Simulation summary

1. MAX-phase GaMo2C(10-10) slab, d_slab = 13.1 Å: LDA work function Φ 4.47 eV
2. LaCN2F (space group Cmcm, No. 63): PET-MAD-S 1.6 (machine-learned potential) volume per atom 13.4 Å3/atom
3. In2Pd4La(101) slab (space group I4/mmm, No. 139), d_slab = 13.1 Å: OFR2 average DOS within approximately ±0.2 eV of the Fermi level 0.485 states/eV per atom
4. Ti3In (space group I4/mmm): PBEsol+DMFT largest screened d-shell local moment in the paramagnetic phase 0.229 μB, max. instantaneous d moment 1.684 μB, quasiparticle mass enhancement 1.258
5. scandium pyrogermanate (space group P21/c, No. 14): PBEsol effective mass of electrons 0.59 m0
6. HfTeSCl2 (space group Cm, No. 8): r2SCAN effective mass of electrons 0.46 m0
7. La3Ga3Ge (space group Imm2), (010) surface, 11.1 Å film: PBEsol average DOS within approximately ±0.2 eV of the Fermi level 0.830 states/eV per atom
8. ScLa3O6(010) slab (space group Amm2, No. 38), d_slab = 4.7 Å: PBEsol electron affinity (EA) 2.75 eV
9. CoCu2Al (space group C2/m): r2SCAN+rVV10 total magnetic moment per atom 0.25 μ_B/atom
10. gallium vanadate (space group Cmcm, No. 63), Sn substitutional on Ga, 1/6 substitution: PBEsol energy of substitution 1.62 eV
11. Ba5ZnIn2, (010) film, about 7 Å thick (on the ordered crystal's own axes), with Ca for the outermost Ba: r2SCAN average DOS within approximately ±0.2 eV of the Fermi level 0.730 states/eV per atom
12. In2Sc2K4PO7 (space group P1, No. 1), dopant pair: middle: MS-B86bl (remark: doubtful: it includes the strain energy of another functional's geometry) E_int of the pair (< 0 for attraction) -2.100 eV
13. ScHfAu4 (space group P4/mmm), (110) surface, 7.5 Å film: HSE06 (remark: doubtful: it includes the strain energy of another functional's geometry) surface energy σ 1.34 J/m2
14. TlTaSe3 (space group Pnma), (001) surface, 22.1 Å film: r2SCAN+D3(BJ)-ATM calculated Eg 0.51 eV
15. ordered Si0.5Ge1.5C3 (space group Cm, No. 8): r2SCAN ρ_calc 5.051 g/cm^3, ⟨dNN⟩ 1.734 Å, a-axis length 10.35 Å, unit-cell parameter b 3.067 Å, unit cell dimension c 7.546 Å, lattice angle β of the conventional cell 119.2 °
16. K6MnTe4 (space group P63mc), Ga substituting for Mn, 1 in 4: r2SCAN+rVV10 (remark: doubtful: the moment doesn't fit the electron count, so bands are partly filled on this k-mesh) calculated largest gap near EF 1.176 eV, calculated E_gap (HOMO-LUMO) 0.000 eV
17. Al2Co3Mn(101) slab (space group P4/mmm, No. 123), d_slab = 5.4 Å: PBEsol average DOS within approximately ±0.2 eV of the Fermi level 0.794 states/eV per atom, spin polarization around the Fermi energy -0.94 %, maximum local spin moment 3.002 μB
18. Al6CuPt3 (space group P3m1, No. 156): PBEsol (remark: without LO-TO splitting) highest phonon wavenumber at q = 0 (without LO–TO splitting) 386 cm⁻¹
19. Rh3MnTi4(110) slab (space group P4/mmm, No. 123), d_slab = 8.4 Å: PBEsol work function Φ 4.42 eV
20. barium chromate(100) slab (space group Cmcm, No. 63), d_slab = 7.7 Å: v2-sregTM ionization energy 7.18 eV
21. HgAg2SiSe3Te(010) slab (space group Cm, No. 8), d_slab = 12.5 Å: r2SCAN ionization energy 5.80 eV
22. Ga4Ru4Ca3 (space group I-43m, No. 217), neutral Ca vacancy defect, 33-atom cell, μi = μi(pure element): r2SCAN formation enthalpy 3.30 eV
23. PdCrAs(001) slab (space group Pnma, No. 62), d_slab = 15.1 Å: r2SCAN work function Φ 4.52 eV
24. ordered Ta0.25Nb0.75Pt3 (space group Fmm2, No. 42): PBEsol volume per atom 15.4 Å3/atom